compound & symmetry & case & method & result \\
\hline
Sc$_2$GeTe & R3m, rhombohedral & - & r2SCAN+rVV10 & density 5.16 g cm⁻³; E$_{coh}$ per atom 4.87 eV/atom; electronic DOS g(E$_F$) 0.167 per eV per atom \\
Ruddlesden–Popper TiLaKO$_4$ (001) surface & - & - & band alignment in G0W0 (on r2SCAN's bands) & E$_{vac}$ − E$_{VBM}$ (G0W0, lowest-energy surface) 5.07 eV; EA (G0W0) 0.37 eV \\
Al$_2$ZnHf & P4/mmm, tetragonal & - & r²SCAN & density 7.56 g cm⁻³; E$_{hull}$ (compound itself excluded from the hull) -11 meV atom⁻¹; E$_{coh}$ per atom 4.18 eV/atom; electronic DOS g(E$_F$) 0.24 per eV per atom \\
LaP3O9 & C2221 & - & HSE06 & computed lowest direct bandgap 7.51 eV; bandgap calculated with spin–orbit coupling (SOC) 7.51 eV \\
Ca5Ga6O14 & Cmc21 & interstitial H & the study of a defect in DD-RSH-CAM (with r2SCAN's lattice and size correction) & E$_C$ − E$_D$ (DD-RSH-CAM) 1.27 eV; defect acceptor level above the VBM (DD-RSH-CAM) 5.64 eV; deepest defect level from the nearest band edge (DD-RSH-CAM) 1.27 eV; ΔE$_{form}$(H_i, q = +1, E$_F$ = E$_{VBM}$) from DD-RSH-CAM with a H$_2$(g) reservoir -4.23 eV \\
stannite-type HgCu$_2$GeTe$_4$ (001) surface & - & - & RPBE & RPBE ΔE$_{ads}$(*H) 1.12 eV \\
Ca2Mg2As2O & I4/mmm & - & HSE06 & computed VBM–CBM gap 1.74 eV \\
ZrPbO$_4$ (001) surface & I4$_1$/a, tetragonal & - & G₀W₀@r2SCAN, with the vacuum from r2SCAN & electron affinity χ of the lowest-energy surface from G_0W_0 5.18 eV; E$_{vac}$ − E$_{VBM}$ (G0W0, lowest-energy surface) 8.21 eV \\
TiMgN$_2$ & R-3m, rhombohedral & neutral nitrogen vacancy & r²SCAN & vacancy-induced change in total magnetic moment 0.00 μ_B \\
PtNi$_3$Si$_4$ & P2$_1$/m, monoclinic & - & r²SCAN & average volume per atom 12.7 Å³/atom \\
Sc$_2$SrS$_4$ & Pnma, orthorhombic & - & HSE06 & computed lowest direct bandgap 2.33 eV \\
Pd$_5$Fe$_4$ (301) surface & I4/mmm, tetragonal & - & r²SCAN & γ$_{surf}$ 1.62 J m⁻² \\